DFT results

According to r²SCAN+D4, the (001) face of beta-Li2SO4 (8.0 Å film) has an IP of 7.4 eV.
At the PBE0 level, YGaO3 (space group R3c) (remark: doubtful: it includes the strain energy of another functional's geometry) shows a mixing energy relative to Y2O3 and Ga2O3 in the R-3c structure of 7.428 meV per atom.